Calculated properties

| compound | space group | method | shortest Mo–X distance (X in the first shell) [Å] | maximum first-shell Mo–neighbour separation r_max [Å] |
|---|---|---|---|---|
| monoclinic MoP2 | #12 | PBE | 2.479 | 3.167 |
| monoclinic WMo3 | #10 | PBEsol | 2.713 | 2.720 |
| HfMo3N4 | P2/m | r2SCAN | 2.176 | 2.214 |
| monoclinic NbW2Mo3 | #12 | LDA | 2.681 | 2.732 |
| monoclinic NbW2MoSi8 | #10 | LDA | 2.604 | 2.623 |
| monoclinic Ti2MoPtSi4 | #6 | r2SCAN | 2.506 | 2.750 |
| monoclinic TaMoO4 | #14 | PBE | 2.089 | 2.159 |
| WMoO6 | P21/m | PBE | 1.725 | 1.905 |